Computed values

With rev-vdW-DF2, we obtain for the band of the W-F stretch of F bonded to W (mixed with the bend of OH bonded to two Zn; the lower in wavenumber of 2 such; one mode per cell) at the reacting site before the step O-H* + O-WF5* → (O)2WF4* + HF (earlier: WF6 binds at O-H and loses F as HF) on amorphous InGaZnO4 with 6.9 OH per nm² (1.2 nm² cell) (remark: one small patch, and a learned potential made the glass) a mean length of the bonds involved in the stretch of 1.924 angstrom.

With r²SCAN, we obtain for vanadium (V, which isn't a vacancy) on Al's site in InAl3As4 in P-43m (an ordered alloy) a nearest-neighbor V-As distance (charge state +1) of 2.44 angstrom, an off-center displacement of V (charge state +1) of 0.01 angstrom, a nearest-neighbor V-As distance (charge state 0) of 2.49 angstrom, an off-center displacement of V (charge state 0) of 0.01 angstrom, a nearest-neighbor V-As distance (charge state -1) of 2.52 angstrom and an off-center displacement of V (charge state -1) of 0.10 angstrom.

Calculations on the etch step (*C)3Si• + CH3Cl(g) → (*C)3SiCl + CH3(g) (the dangling bond taking Cl from CH3Cl) on 4H-SiC(0001), with one H on each top Si atom (0.98 nm² cell) with r²SCAN+rVV10 (remark: on the hexagonally stacked one of this polytype's two terraces) yield a calculated Eg of the thin slab before reaction, surface states included of 1.74 eV, a calculated thin-slab band gap including surface states at the transition state of 1.31 eV and a calculated thin-slab E_gap incl. surface states after reaction and desorption of any volatile product of 2.82 eV.

Calculations on lithium and phosphorus co-doped zinc blende GaN, 12.5 at.% Li and 12.5 at.% P on the cation sublattice (fully relaxed, single Ga36Li6P6N48 SQS) with r²SCAN+rVV10 (remark: not checked against measurements) yield an energy relative to the wurtzite phase of -88.3 meV per formula unit.